Computed values

Crystal  Symmetry  System  Functional  Remark  Substitution energy [eV]
perovskite zinc metagermanate  Pnma, No. 62  Pt substituting for Ge (Pt_{Ge}), 1 in 8  PBEsol  -  3.68
Ba3ScZr2O9  P-3m1  Sr substituting for Ba (site 2 of 2), 1 in 6  TM  doubtful: it includes the strain energy of another functional's geometry  0.34
Ba2AgZn4Al3  P-4m2  Li substituting for Ag, 1 in 4  PBEsol  -  0.03
CrCo2Ga  Fm-3m, No. 225  Mo substituting for Cr (Mo_{Cr}), 1 in 8  r²SCAN  -  -0.41
Hf4Co7Ge6  Im-3m, No. 229  In substituting for Hf (In_{Hf}), 1 in 8  LDA  doubtful: it includes the strain energy of another functional's geometry  2.68
triclinic iridium ditelluride  -  Sb substituting for Te (Sb_{Te}) (site 3 of 5), 1 in 30  PBEsol  -  0.24
Mg2La3Ag  P4/mmm, No. 123  Zn substituting for Ag (Zn_{Ag}), 1 in 4  HSE06  -  -0.01
MgCrGaS4  Imma, No. 74  As substituting for S (As_{S}) (next to 1 Cr, 2 Ga and 1 Mg), 1 in 16  r²SCAN  -  2.56
reidite (zirconium silicate)  I4_1/a, No. 88  K substituting for Zr (K_{Zr}), 1 in 4  HSE06  doubtful: it includes the strain energy of another functional's geometry  14.41
Na2AgTlF6  R3  Pb substituting for Tl, 1 in 4  LDA  -  -1.08
D022 vanadium trialuminide  -  Ga substituting for Al (Ga_{Al}) (site 1 of 2), 1 in 27  SevenNet-l3i5 (machine-learned potential)  -  0.01
Heusler ScNi2Al  -  Zn substituting for Ni (Zn_{Ni}), 1 in 16  PET-OMat-S (machine-learned potential)  -  0.55